Computed values

| compound | symmetry | system | method | remark | mean electron mass [electron masses] |
|---|---|---|---|---|---|
| InGa3Se3S | Pm | sheet, 1 layer | rVV10 | - | 0.18 |
| ZrSHCl | R3m | 2D sheet, 2-layer slab | HSE06+D3 | - | 2.69 |
| Li₂InGaS₄ | I4̄ | - | PBEsol+D3 | - | 0.31 |
| WMo2S4Te2 | Cm | - | r²SCAN+rVV10 | - | 0.58 |
| Mg₂SnSiAs₄ | I4̄ | - | LDA | - | 0.10 |
| Cs2TlH3F6 | C2/m | - | PBEsol | doubtful | 1.99 |
| Co₈P₈Te₅Se₃ | P1 | - | r²SCAN+rVV10 | - | 1.30 |
| LiLa₂NbO₆ | P2₁/c | - | OFR2 | - | 2.13 |
| InGa3P3Sb | P3m1 | - | HISS+SOC | doubtful: the gap is so narrow that the bands may be inverted | 0.19 |
| InGaTeS | Pm | - | r2SCAN | - | 0.17 |
| TiBr₂ | Cm | - | rev-vdW-DF2 | doubtful: it relaxed to a cell whose proportions differ from the given one's by over 8% | 1.06 |
| BaCa₂MgSnSiO₈ | P3 | - | AM05 | - | 0.49 |
| CuZnGaS₃ | Cm | - | HSEsol | - | 0.20 |
| FrLiPo | P4/nmm | - | optB86b-vdW | - | 0.14 |
| BaTeSe₂ | C2/c | - | HSE12 | - | 0.22 |
| Hf3S4Se2 | P31m | - | LDA (VWN) | - | 0.52 |
| Li5AgO4 | C2/m | - | PBEsol | - | 0.96 |
| Ag2Zn2TeO6 | C2/m | - | mBEEF | - | 0.45 |
| BaSeS | Cc | - | LDA | - | 0.25 |
| Mo₃S₂Se₃Te | Cm | - | r²SCAN+D3(BJ)-ATM+SOC | doubtful | 0.64 |
| Cs₂CaCl₂IBr | Cmcm | - | PBEsol | - | 0.35 |
| HfP₂O₆Cl₂ | P3̄m1 | - | LDA | doubtful | 0.95 |
| Ag2GeS3 | Cc | - | PBEsol | doubtful: the gap is so narrow that the bands may be inverted | 0.08 |
| PbGe₂F₆ | C2/m | - | HSE06 | - | 0.76 |
| W₂SeTe₃ | P2/m | - | rev-vdW-DF2 | - | 0.48 |
| Hf7Ti5N16 | Pm | - | r2SCAN | doubtful | 1.33 |
| MgZnHg4Se6 | Cm | - | r2SCAN | doubtful: the gap is so narrow that the bands may be inverted | 0.03 |
| Zr3GeO8 | P-43m | - | SCAN | - | 2.24 |
| In₅GaSe₃S₃ | Cm | 2D sheet, 1 monolayer | optPBE-vdW | - | 0.21 |
| SrPO₃F | P2₁/c | - | r²SCAN+D3(BJ)-ATM | - | 0.49 |
| InLaSe₃ | P2₁/m | - | r2SCAN | - | 0.29 |
| Cd₄S₃Te | Cm | - | PBEsol | - | 0.08 |